Crystal  Symmetry  System  Theory  Remark  Result
triclinic K₈Sr₈PbSn₇HCl₃₈F  P1, triclinic  -  DFT (r2SCAN)  -  formation energy -2.1 eV atom⁻¹
trigonal Nd₄O₅Se(011̄1)  P3̄m1, trigonal  -  DFT (r2SCAN)  -  surface formation energy 0.9 J/m2
tetragonal Zr₂Pd₉Hg  P4/mmm, tetragonal  -  DFT (r2SCAN)  -  crystal density 11.53 g/cc; decomposition energy (negative if stable) -11 meV per atom; cohesive energy per atom 4.72 eV atom⁻¹; N(EF) 0.27 per eV per atom
trigonal RbNa₂Al₄Ti₆N₁₃  P3̄m1, trigonal  -  DFT (r2SCAN)  -  net magnetization 0.0 Bohr magnetons per atom
monoclinic In₈Ga₁₆AsN₂₃  Pm, monoclinic  -  HSEsol  -  theoretical bandgap 1.8 eV
orthorhombic La₂SnOS₄  Pbam, orthorhombic  -  r²SCAN+rVV10  -  formation energy -2.1 eV atom⁻¹
cubic RuTeSe  P2₁3, cubic  -  DFT (r2SCAN)  -  crystal density 8.53 g/cc; decomposition energy (negative if stable) 16 meV per atom; cohesive energy per atom 4.14 eV atom⁻¹
tetragonal Zr₈TiNbZn₂Sb₄  P4₂/mcm, tetragonal  -  r²SCAN+rVV10  -  theoretical bandgap 0.0 eV
monoclinic RaBa(O₂)₂  P2₁/m, monoclinic  -  DD-RSH-CAM  -  theoretical DD-RSH-CAM band gap 6.88 eV
Sr2Bi2O2S3  C2/m  Na on Sr's site  derived from HSE06 and from a hydrogen-like model (on r²SCAN's band mass)  -  impurity acceptor level depth, measured from the closest band edge 0.01 eV
hexagonal Cs₂Sn₂S₃  P6₃/mmc, hexagonal  -  r²SCAN+rVV10  -  volume 37 Å³/atom
orthorhombic Lu₇Zr₈N₁₆  Cmcm, orthorhombic  -  DFT (r2SCAN)  -  formation energy -2.0 eV atom⁻¹
triclinic CuVMoO₆(011̄)  P1̄, triclinic  -  r²SCAN+U+rVV10  -  valence band maximum below the vacuum level 6.3 eV
orthorhombic RuSbAs(102)  P2₁2₁2₁, orthorhombic  -  RPBE  on (102), nearest to Ru  Ea(H₂(g) dissociative adsorption, RPBE) 0.10 eV; RPBE energy barrier for H₂ dissociation from the molecularly adsorbed state 0.07 eV; H₂ dissociation TS energy (RPBE) -0.30 eV; RPBE dissociative adsorption energy of H₂ (adjacent fragments) -0.31 eV
orthorhombic ZrBi₂  Pnma, orthorhombic  -  DFT (r2SCAN)  -  crystal density 10.44 g/cc; decomposition energy (negative if stable) 31 meV per atom; N(EF) 0.21 per eV per atom
tetragonal CsCd₄As₃  P4/mmm, tetragonal  -  r²SCAN+rVV10  -  G 18 GPa; tensile modulus 47 GPa
rhombohedral Sr₂Al₈C₇  R3̄m, rhombohedral  -  hybrid DFT (HSE06)  -  theoretical direct band gap 2.01 eV; theoretical Eg (with SOC) 1.21 eV
Cu4TeSe5  Pmmn  -  DFT (r2SCAN)  -  formation energy -0.1 eV atom⁻¹
Pt2In3  P-3m1  neutral Pt vacancy  DFT (r2SCAN)  -  ΔM_tot per vacancy 0.00 μ_B
trigonal Sc₈InSe₆S₆  P3̄m1, trigonal  -  DFT (r2SCAN)  -  crystal density 3.58 g/cc; decomposition energy (negative if stable) 75 meV per atom; cohesive energy per atom 5.12 eV atom⁻¹; N(EF) 0.26 per eV per atom
Zr3Ni  Pnma  (011) surface, no spin  DFT (r2SCAN)  -  electron work function 3.3 eV
TaGe2  I4/mmm  -  DFT (r2SCAN)  -  G 134 GPa; tensile modulus 316 GPa
monoclinic CoNi₉  P2₁, monoclinic  -  DFT (r2SCAN)  -  crystal density 9.19 g/cc; N(EF) 1.10 per eV per atom
orthorhombic Cs₆KBi₃F₂₀  Fmm2, orthorhombic  -  r²SCAN+rVV10  -  volume 22 Å³/atom